First-principles data

TiSi [Pnma], Y migration by the vacancy mechanism, on Ti's site, paired with a vacancy of Ti, axes b < c < a, rich limits set by the pure elements or spontaneous vacancies, ignoring other compounds / r2SCAN (remark: this method missed its lab check; diffusion in real samples may be far faster) / E$_a$ for diffusion, equilibrium c$_v$, Ti-rich 6.65 eV / E$_a$ for diffusion, equilibrium c$_v$, Si-rich 5.04 eV
metal-ferroelectric-metal stack of (001)-oriented P4mm PbTiO$_3$ and Pt(001) electrodes at zero bias, 17 cation planes thick, ending in PbO, fcc Pt strained to fit the film, abrupt single-domain model, with Ba in place of all the outermost cations at its top interface / r2SCAN+rVV10 (remark: not checked against measurements; carriers spilled into the film in r2SCAN+rVV10, so barriers and fields reflect a pinned band edge, not the interface; such voltages were far off in lab checks, mostly with the wrong sign) / built-in voltage V$_{bi}$ (top minus bottom electron barrier, D = 0) -0.40 V
gaseous NHiPr, name: isopropylaminyl radical / binary-encounter-Bethe (BEB) theory on G0W0 levels//ωB97X-D3(BJ) (remark: not checked against measurements) / total ionization cross section at an incident electron energy of 12 eV 0.199 Å² / total ionization cross section at an incident electron energy of 15 eV 1.08 Å² / total ionization cross section at an incident electron energy of 20 eV 3.48 Å² / total ionization cross section at an incident electron energy of 30 eV 7.14 Å² / total ionization cross section at an incident electron energy of 50 eV 10.2 Å² / total ionization cross section at an incident electron energy of 70 eV 10.9 Å²
aqueous oxidation of the Si-Si bond of SiH(SiH$_3$)F-SiH$_3$ (a silicon cluster model) by peracetic acid with HF, 3 further explicit waters, etchant at 1 mol/L, its parts already together, multistep oxidation / ωB97M-V/C-PCM//B3LYP-D4 (remark: this method missed its lab check; in ωB97M-V/SMD it lies below a neighboring minimum, so is no barrier from that side) / Gibbs energy of activation for TS1 measured from the separated reactants (Si-O formation and H transfer, 25 °C) 47.0 kJ/mol
BH$_2$* → BH* + H* on Rh(100) / r2SCAN+rVV10//rev-vdW-DF2 (remark: the same calculation in rev-vdW-DF2 missed its lab check) / activation energy (E$_a$) relative to the adsorbed reactant state 0.17 eV
wurtzite AlN [P63mc], Hf on Al's site next to Zn on Al's site, charge -1, spin 1/2, about Cs symmetry, nucleus: N with 4 Al at 1.87 to 1.90 Å, 3.66 Å from the atom with the most spin, mean of 2 alike / HSE06 / principal component of A(¹⁴N) with the smallest absolute value 12.9 MHz / nitrogen-14 hyperfine interaction tensor eigenvalue with the middle absolute value 13.0 MHz / ¹⁴N HFC tensor principal value of greatest magnitude 16.0 MHz / core-polarization contribution to the ¹⁴N isotropic hyperfine coupling constant -0.58 MHz
B3-type AlN with cation-site occupancies of 8.33% Be and 8.33% Ge, stress-free, one quasi-random Al40Be4Ge4N48 cell / LDA (remark: not checked against measurements) / a 4.318 Å
the reaction SiHCl2* → SiHCl* + Cl* on Si/Ti-terminated Ti5Si3(0001) / rev-vdW-DF2 (remark: this method missed its lab check; the program warned about an electronic state; no saddle was found on the path) / energy of the highest point on the proposed path relative to the adsorbed reactant 0.41 eV
V_GaH_2 complex near the Al$_2$SiO$_5$/GaN(0001) interface, 3.5 Å into the GaN from interface 1, the Ga face, (0001), of GaN against Al2SiO5 / HSE06 (remark: one site in one model) / net spin moment of the cell at charge +5 0.00 Bohr magnetons
surface reaction SiH$_3$F* → SiH$_2$F* + H* over ZrSi$_2$(021), Si-terminated, axes c < a < b / rev-vdW-DF2 (remark: not checked against measurements) / reaction energy E$_{rxn}$, non-interacting separate adsorbates -1.14 eV
the aqueous cleavage of the Ge-O bond of Ge(OH)3-OSiH3 (a cluster model of SiGe's oxide) by HF, 4 further explicit waters, etchant at 1 mol/L, associative path / ωB97M-V/SMD//B3LYP-D4 (remark: this method missed its lab check) / E$_{el}$(product complex) − E$_{el}$(separated reactants) -51.1 kJ/mol
S at the Σ7 (0001) twist grain boundary in hcp Ru, most stable site, one solute atom per 1.33 nm² / r2SCAN / shortest S-Ru distance from the solute 2.31 Å / Bader charge of the S solute -0.56 e / Voronoi atomic volume of segregated S 13.3 Å³
Zn-Ge co-doped h-BN-like AlN (12.5% Zn, 12.5% Ge of cation sites), constrained to be planar, stress-free, one quasi-random Al36Zn6Ge6N48 cell / r2SCAN (remark: not checked against measurements) / energy relative to the wurtzite-type (B4) structure 307.9 meV per formula unit
B3-type AlN with cation-site occupancies of 8.33% Be and 8.33% Zr, stress-free, one quasi-random Al40Be4Zr4N48 cell / r2SCAN (remark: not checked against measurements) / a 4.396 Å
F replacing O at the 180° (100) DW in tetragonal-phase BaTiO$_3$, with a and b clamped to SrTiO3, charge +1, defect at (0.5, 0.5, 0) of the non-polar parent's cell, one defect per 65 Å² of wall, wall moving held flat / r2SCAN on r2SCAN+rVV10 geometries (remark: not checked against measurements; the defect partly reverses its neighbours; uncorrected for its images' field, which can attract the wall) / easier-direction activation barrier for a domain-wall step across the defect 0.165 eV / E$_a$ for the wall step through the defect, harder direction 0.165 eV / E$_a$ for domain-wall motion past the defect (overall, easy direction) 0.368 eV / overall activation energy for the domain wall to cross the defect, harder direction 0.368 eV
T-phase (P42/nmc) ZrO$_2$ (001) film with 6 layers of metal ions and vacuum on both sides, indexed on a 3.6 × 3.6 × 5.2 Å cell, with 1 × (O replaced by 2 F) on each face per 26 Å² cell / LDA on r2SCAN+rVV10 geometries (remark: not checked against measurements; the film left that phase as it relaxed, and what it became depends on the search) / surface excess energy per unit area, averaged over the top and bottom surfaces and referenced to the crystal and free HF and H$_2$O at 0 K -0.190 J m-2 / ΔE vs. bulk m-phase (P21/c) and free HF and H$_2$O at 0 K 3.7 meV per cation
sapphire (aluminum oxide), Mg$_{Al}$–C$_{Al}$ pair, charge +1, spin 1/2, about C1 symmetry, nucleus: Mg with 6 O at 1.94 to 2.27 Å, part of the defect, 1.96 Å from the atom with the most spin / HSE06 (remark: the isotropic part lacks core polarization) / principal value of A(²⁵Mg) with the lowest magnitude 2.18 MHz / ²⁵Mg principal hyperfine coupling constant of intermediate magnitude 3.12 MHz / ²⁵Mg principal hyperfine coupling constant of largest magnitude 3.19 MHz
aqueous reaction between the HF$_2$⁻ anion and SiF$_3$-C(SiH$_3$)$_3$ (a cluster analogue of SiC or SiCO) that breaks the Si–C linkage, 3 further explicit waters, etchant at 1 mol/L, associative path / LC-ωPBE-D3(BJ)/SMD//B3LYP-D4 (remark: this method missed its lab check; in ωB97M-V/SMD it lies below a neighboring minimum, so is no barrier from that side) / fourth transition-state free energy with respect to infinitely separated reactants (2 hydrogen transfers, 25 °C) 90.8 kJ/mol
the reaction MoBr4* → MoBr3* + Br* on Mo(110) precovered with 10.7 H per nm², 1.12 nm² cell / rev-vdW-DF2 / transition-state Mo–Br bond length for the bond being broken 4.09 Å / rigid-slab imaginary frequency at the first-order saddle point, given as a positive number 64 cm-1 / q$_{Bader}$(ads) at the TS -1.06 e / E$_{ZPE}$(TS) − E$_{ZPE}$(IS) 0.00 eV
the reaction Ti(N(CH3)2)2Cl2* → Ti(CH3NCH2)(N(CH3)2)Cl2* + H* on Al-terminated Al3Ti(110) precovered with 17.1 H per nm², 1.4 nm² cell / harmonic transition-state theory on RPBE//rev-vdW-DF2 (remark: the layer rearranges into a higher form than its reference, and a lower one may exist; the barrier may be far too high, as the path may not begin at the reactant's lowest pose; the search may have missed a lower arrangement of the layer; the barrier may be too low, as DFT didn't follow the whole path; may be too fast, as any rise to the separated fragments isn't counted; the reactant is unbound in this method, so this means little) / log10 k$_{fwd}$ (s⁻¹) at 200 °C -0.7 / log10 k$_{fwd}$ (s⁻¹) at 300 °C 1.6 / log10 k$_{fwd}$ (s⁻¹) at 400 °C 3.3
In-Ga-Zn oxide (amorphous, 3:1:1 metal atomic ratio), O atom (neighbours Zn at 1.84 Å (which has 4 O), Zn at 1.89 Å (4 O), In at 2.09 Å (6 O)), defect-free, quenched sample 5, 1 eV broadening, energy scale calibrated to ZnO's measured peak / LAK with a full core hole on r2SCAN geometries (remark: such values missed their lab check; a learned potential made the glass) / oxygen K-edge XAS onset (0.25 Mb cross-section threshold) 531.74 eV / centroid energy of the O K-edge absorption spectrum between 528 and 548 eV 538.54 eV / O K-edge NEXAFS peak position (1st of 3) 534.1 eV / energy of the 2nd of 3 peaks in the O K-edge XANES 540.0 eV / O K-edge photoabsorption peak location (no. 3 of 3) 542.7 eV
Si(110) slab with the remaining surface sites capped by H atoms, reaction Ge2H5* + H* → GeH2* + GeH4(g) (elimination from an adsorbed fragment; the group's GeH3 leaves with the other site's H, and its Ge atom bonds to that site) at two bonded surface atoms (Ge-Ge2H5 and Ge-H), 1.25 nm² cell / HSE06-D3(BJ)//r2SCAN+rVV10 (remark: its k-points omit Γ, so the gap may be too wide) / computed band gap of the thin slab before the reaction step (surface states included) 2.48 eV / ε$_{HOMO}$ of the starting slab relative to the vacuum level -5.54 eV / vacuum-referenced LUMO level of the slab prior to the reaction -3.06 eV / computed energy gap of the reacted thin slab including surface states once any gaseous product has left 2.17 eV / highest occupied level of the slab relative to the vacuum level after the reaction and removal of any gaseous product -5.16 eV / position of the reacted slab's lowest empty electronic state relative to E$_{vac}$ after release of any product gas -2.99 eV
gaseous Mn(SiH3)(CO)5, name: pentacarbonyl(silyl)manganese / ωB97X-D3(BJ) / Hirshfeld partial charge on manganese -0.09 e / Hirshfeld partial charge on the silyl ligand -0.09 e / lowest CO ligand charge (Hirshfeld) 0.01 e / maximum Hirshfeld partial charge among the CO ligands 0.04 e
diethylzinc (DEZ) adsorbed on a bare Nb(110) slab, coverage 0.81 per nm², intact / r2SCAN+rVV10 (remark: this method missed its lab check; at best metastable, as a reacted form is lower in r2SCAN+rVV10) / ΔE$_{ads}$ (negative means binding) -1.83 eV